Calculated properties

perovskite CaTiO3 with 1 Ti vacancy and 2 O vacancies in 8 formula units, lowest arrangement found, stress-free, space group P1 | HSE06 on r²SCAN+rVV10 geometries (remark: not checked against measurements) | calculated electronic band gap: 3.69 eV
bare Ir(111) surface, Cr atom (in C4CrO4; bonded to 4 C, and to 3 Ir of the surface) of reacted Cr(CO)6 (split into C4CrO4 (on Ir) and 2 × CO (on Ir)), at a coverage of 0.98/nm² | PBEsol ΔSCF on r²SCAN+rVV10 geometries (remark: its lab check passed, but had no case like this; its calibration, in a metal, may not carry over; other products may be lower; less sure for a transition metal in a compound) | chromium 2p3/2 electron binding energy below the Fermi level after calibration against a single experimental peak: 573.80 eV
N on O's site in amorphous In-Ga-Zn oxide (In:Ga:Zn = 3:1:1), at an O site originally bonded to In at 2.12 Å, In at 2.24 Å, In at 2.34 Å, In at 2.37 Å | HISS (remark: a learned potential made the glass; not checked against measurements, and a related check on crystals missed; one site in one model) | energy of the oxygen vacancy filling reaction with half a molecule of N2 (defect charge 0 unfilled and -1 filled, Fermi level at the conduction band minimum, negative if favoured): 0.22 eV | energy of the oxygen vacancy filling reaction with half a molecule of N2 (defect charge +2 unfilled and -1 filled, Fermi level at the conduction band minimum, negative if favoured): 0.82 eV
gas-phase reaction SbH2(SMe) → SbH + MeSH | PBE0-D3(BJ) (remark: not checked against measurements; the products need a change of spin) | Δ‡H at 298 K (one step): 146.9 kJ/mol | single-step entropy of activation, ΔS‡, at 298 K and 1 bar: 5 J/(mol K)
clean Si0.5Ge0.5(001)-2×1, band of the Si-H stretch of SiH bonded to two Ge and Si (one mode per cell) at the reacting site after the step GeH4(g) → GeH3* + H* (at the two atoms of one dimer (bare Si and bare Si)), in-plane cell area of 2.5 nm² | r²SCAN+rVV10 (remark: the product may have lower forms) | ⟨d⟩ of the stretching bonds: 1.493 Å | Cartesian interatomic force constant along the bond: 16.1 eV/Å²
the reactant complex of the gas-phase reaction Si(CH3)3(NHSi(CH3)3) + Si(NH2)4 → Si(CH3)3(NHSi(NH2)3) + Si(CH3)3(NH2), singlet; second reactant: a molecular model of an amino group; surface modeled: silicon nitride | ωB97X-D3(BJ) | length of the Si–N bond that is cleaved in the reaction: 1.73 Å | MBO of the Si–N bond that breaks in the reaction: 1.05 | length of the H–N bond that is cleaved in the reaction: 1.01 Å | MBO of the H–N bond that breaks in the reaction: 0.92 | Si-N bond distance (bond that forms during the reaction): 3.85 Å | MBO(Si–N) for the bond formed during the reaction: 0.00
elementary step cyclo[C(CHCH2)CCHCHCH]* → cyclo[C(CHCH2)CCCHCH]* + H* on the Ru(10-15) surface | rev-vdW-DF2 (remark: this method missed its lab check) | activation energy from the adsorbed reactant: 0.75 eV
splitting of adsorbed H2 into 2 adsorbed hydrogen atoms on the silicon-terminated (112) face of tetragonal MoSi2 already carrying 9.7 hydrogen atoms per square nanometer, in-plane cell area 1.24 nm² | harmonic transition-state theory on r²SCAN+rVV10//rev-vdW-DF2 (remark: the same calculation in rev-vdW-DF2 missed its lab check on clean surfaces' barriers; the barrier may be too high, as the path starts above the reactants' lowest state; the surface itself rearranges; the layer rearranges into a higher form than its reference, and a lower one may exist; DFT didn't follow the whole path) | log10 of the forward rate coefficient in s⁻¹ at 200 °C: -4.3 | log10 of the forward rate coefficient in s⁻¹ at 300 °C: -1.8 | log10 of the forward rate coefficient in s⁻¹ at 400 °C: 0.0 | log10 γ (reaction probability per gas-phase collision with the surface, no blocking by the layer, 300 °C): -13.2
Gd-doped polar orthorhombic ZrO2 (Pca2₁) with Gd on 6.25% of cation sites and charge-compensating vacancies on 1.56% of O sites, (001) growth plane, +2% biaxial strain, disorder represented by a single quasi-random Zr30Gd2O63 supercell | r²SCAN+rVV10 (remark: not checked against measurements) | mean static relative permittivity at constant strain: 28.4 | ε_zz^S (static, z along the film normal): 31.9 | mean electronic dielectric constant: 4.97 | ε_aa(0) at fixed strain, a being the long axis: 22.4 | static dielectric tensor component ε_22 at constant strain: 31.0 | static dielectric constant along the polar c axis at fixed strain: 31.9
gas-phase dissociative ionization e⁻ + GaPhCl2 → GaPhCl + Cl⁺ + 2 e⁻ | ωB97M-V//ωB97X-D3(BJ) (remark: not checked against measurements) | thermochemical threshold E_th(0 K): 17.40 eV
ZrO2:(Ga,Nb) in the polar Pca2₁ phase, on 3.12% and 3.12% of cation sites respectively, mechanically free, single SQS configuration Zr30GaNbO64, uniform polarization flip, spacer layers turn polar and polar layers turn into spacers | HSE06 on r²SCAN+rVV10 geometries (remark: the band's highest image may be no saddle; another path to the same state is lower) | calculated electronic band gap (at the transition state): 5.18 eV
a-SiO2 with a surface OH coverage of 4.1 per nm², reaction [C11H19O2]* + Mo(CO)6 → [C11H19O2]Mo(CO)5* + CO at a full inhibitor layer of 2,2,6,6-tetramethyl-3,5-heptanedione (enol) (bound by Hthd + OH* → C11H19O2* + H2O; 1.4 per nm²), less one molecule per cell,, surface cell area 1.45 nm², p = 10 Pa | transition-state theory on HSE06-D3(BJ)//r²SCAN+rVV10 (remark: not checked against measurements; from a constrained structure, not a true saddle; one patch of a glass that a learned potential made; the slab has a lower form; with estimated vibrations) | log10(k/s⁻¹) from the adsorbed state at 250 °C: -15.7
HF/In2O3(111) (bixbyite phase, coverage 1.7 nm⁻², clean starting surface), reaction HF(g) → HF(surface, split or whole), surface area of 1.78 nm² per cell | r²SCAN+rVV10 (remark: not checked against measurements) | average reaction energy from zero to this coverage: -2.05 eV | average reaction energy from 0.6 per nm² to this coverage: -1.99 eV
gaseous Ru(PhEt)(C4H6), name: (butadiene)(ethylbenzene)ruthenium | ωB97M-V//ωB97X-D3(BJ) | weight of Ru-centered 4d orbitals in the vertical-ionization hole orbital: 52 % | weight of C-centered 2p orbitals in the vertical-ionization hole orbital: 41 % | weight of H-centered 1s orbitals in the vertical-ionization hole orbital: 4 % | root-mean-square radius of the orbital emptied on vertical ionisation: 1.8 Å
gas-phase dissociation AsCl2(OtBu) → AsCl2 + OtBu | r²SCAN-D4//ωB97X-D3(BJ) (remark: not checked against measurements) | BDE(0 K): 2.94 eV
reaction Ta((CH3)3CN)(N(CH3)2)3* → Ta(CH3C(CH2)(CH3)N)(N(CH3)2)3* + H* on Si-terminated TaSi2(10-12) | r²SCAN+rVV10//rev-vdW-DF2 (remark: this method puts whole depositions too far uphill) | reaction energy with each species adsorbed separately: -0.46 eV
bare Mo(110), reaction MoOCl4 → MoOCl3* + Cl* at a full inhibitor layer of (dimethylamino)trimethylsilane (bound by SiMe3(NMe2) → SiC5H14N* + ½ H2; 2.0 per nm²), less one molecule per cell,, 1.54 nm² cell, gas at 10 Pa | transition-state theory on rev-vdW-DF2//r²SCAN+rVV10 (remark: not checked against measurements; an upper limit; with estimated vibrations) | base-10 logarithm of the reactive sticking coefficient, 400 °C: 0.0
PtSi (platinum silicide) (Pnma, orthorhombic), isolated [010] wire in vacuum, 0.57 nm in diameter,, 6 atoms per unit cell, composition Pt3Si3 | RPBE on rescaled r²SCAN geometries (remark: run without spin, though it may be magnetic) | g(E_F), electronic density of states per atom at the Fermi level: 0.931 states/(eV atom)
SiC (silicon carbide) (P6_3mc, hexagonal), two-layer Shockley-type stacking fault with the Zhdanov sequence (6,2) on (0001), 4H polytype, Zhdanov symbol read towards the Si-terminated face, in-plane biaxial strain of −2% (compressive), fault-fault separation of 51 Å | r²SCAN (remark: not checked against measurements) | calculated narrowing of the energy gap E_g: 0.612 eV | valence-band offset relative to the perfect crystal (positive when the edge is higher): 0.031 eV | CBM shift relative to the perfect crystal: -0.581 eV
non-crystalline In–Ga–Zn oxide with [In]:[Ga]:[Zn] = 5:1:3, In atom (with a share of the trapped electrons; neighbours O at 2.17, 2.23, 2.24 and 2.25 Å; nearest metal Zn at 2.64 Å; 3.34 Å from the defect) at interstitial H (charge -1; as a hydroxyl; nearest metals Zn at 2.4 Å, Zn at 2.5 Å, In at 2.5 Å, In at 2.9 Å and In at 3.3 Å) | HSE06 ΔSCF on r²SCAN geometries (remark: not checked against measurements; a learned potential made the glass; it may ionize in a larger cell; metals trap two of the electrons, and in HSE06 such forms are almost never as stable as charge +1; includes a lasting rearrangement of the glass; without the cell's charged background, about 0.2 eV higher per unit of positive charge) | In 3d core-level shift (CLS) from the mean In binding energy in the pristine film: -0.44 eV
hydrolytic cleavage of the silicon–oxygen bond of the SiO2 model compound Si(OH)3-OSiH3 by H2O in an aqueous medium, microsolvated by 3 additional waters, in pure water, associative channel | LC-ωPBE-D3(BJ)/SMD//B3LYP-D4 (remark: this method missed its lab check) | free energy of the pre-reaction complex with respect to the isolated reactants at 25 °C: 11.5 kJ/mol | Gibbs energy change from the separated reactants to the first intermediate (adduct) at 25 °C: 57.2 kJ/mol | G_rel of intermediate 2 (adduct, 25 °C, reference: reactants at infinite separation): 84.4 kJ/mol | Gibbs free energy change for forming the third intermediate (adduct) from the isolated reactants at 25 °C: 75.4 kJ/mol | ΔG(isolated reactants → Si–O cleavage TS4) at 25 °C: 79.7 kJ/mol | G(product complex) − G(separated reactants) at 25 °C: 25.7 kJ/mol
loss of one H atom from adsorbed N(CH3)3 to the surface, forming CH3N(CH2)CH3* and H*, on Al-terminated RuAl(100) | harmonic transition-state theory on RPBE//rev-vdW-DF2 | log10 of the forward rate coefficient in s⁻¹ at 200 °C: -2.0 | log10 of the forward rate coefficient in s⁻¹ at 300 °C: 0.5 | log10 of the forward rate coefficient in s⁻¹ at 400 °C: 2.3 | log10 of the reverse rate constant in s⁻¹ at 300 °C, per site at unit coverages: -0.7 | log₁₀ of the surface reaction probability per collision from the gas phase at 300 °C: -15.5
gaseous SeEt2, name: diethylselenium | ωB97M-V//ωB97X-D3(BJ) (remark: not checked against measurements) | IP_ad: 7.98 eV
Ge (germanium) (Fd-3m, cubic), slip by 1/2[1-10] on the (110) plane | HSE06 on r²SCAN geometries (remark: not checked against measurements) | γ_usf with in-plane atomic positions held fixed and relaxation along the plane normal: 1797 mJ/m²
aqueous oxidation of the Si-H bond of Si(AsH2)(SiH3)(OH)-H (a cluster model of silicon with arsenic) by H2O2, reactants plus 3 explicit H2O, etchant conc. 1 M, multistep oxidative route | ωB97M-V/SMD//B3LYP-D4 (remark: this method missed its lab check) | free energy of the pre-reaction complex with respect to the isolated reactants at 25 °C: 21.2 kJ/mol | G(adduct intermediate) − G(separated reactants) at 25 °C: 72.2 kJ/mol | ΔG‡ of TS2 for H transfer with O–H formation, Si–H cleavage and O–O cleavage at 25 °C, measured from the separated reactants: 126.7 kJ/mol | G(product complex) − G(separated reactants) at 25 °C: -422.2 kJ/mol
near-interface oxygen vacancy in a-SiO2/a-InGaZnO4, site in the amorphous SiO2 film, 3.0 Å off interface 2, CN = 2 (Si) | HISS (remark: one site in one model; a metastable level in HSE06; the same calculation in HSE06 missed its lab check) | thermodynamic transition level ε(+1/0) relative to the valence band maximum of amorphous InGaZnO4: 3.16 eV
the gas-phase dissociative ionization e⁻ + GeHBr3 → GeBr3 + H⁺ + 2 e⁻ | PBE0-D3(BJ)//ωB97X-D3(BJ) (remark: not checked against measurements) | thermochemical threshold E_th(0 K): 16.63 eV
non-crystalline Ga-Zn oxide of metal composition Ga:Zn = 2:1, O atom (of those within 4 Å) whose 1s level changes most at interstitial H (charge -1) | r²SCAN ΔSCF (remark: not checked against measurements; a learned potential made the glass; without the cell's charged background, about 0.2 eV higher per unit of positive charge; most sites include a lasting rearrangement of the glass; most sites probably have a lower form) | ΔE_B(O 1s) relative to the O average in the defect-free film (mean of 6 sites): -0.28 eV | ΔBE(O 1s) relative to the O mean in the defect-free film (min of 6 sites): -1.07 eV | O 1s chemical shift with respect to the average O 1s binding energy in the defect-free film, highest of 6 sites: 0.34 eV
the gas-phase dissociative electron attachment e⁻ + V(OMe)2 → V(OMe)⁻ + OCH3 | ωB97M-V//ωB97X-D3(BJ) (remark: not checked against measurements) | thermochemical threshold E_th(0 K): 3.98 eV
an isolated pair of neutral Fe and Hf atoms, lowest electronic state found, positive if the Hf end is positive | scalar-relativistic r²SCAN | dipole moment at R = 0.3 Å: -0.81 D | dipole moment at R = 0.35 Å: 0.80 D | dipole moment at R = 0.4 Å: -0.15 D | dipole moment at R = 0.45 Å: -1.45 D | dipole moment at R = 0.5 Å: -0.78 D | dipole moment at R = 0.6 Å: 0.34 D
HfO2:(Gd,Nb) in the polar Pca2₁ phase, on 12.5% and 12.5% of cation sites respectively, mechanically free, single SQS configuration Hf24Gd4Nb4O64, uniform polarization flip, spacer layers turn polar and polar layers turn into spacers | HSE06 on r²SCAN+rVV10 geometries (remark: not checked against measurements) | polarization switching barrier: 34.0 meV per formula unit
gas-phase dissociation GeF4(py)⁺ (in loosely held pieces) → GeF3(py) + F⁺, py: pyridine | ωB97M-V//ωB97X-D3(BJ) (remark: not checked against measurements) | 0 K dissociation energy: 12.98 eV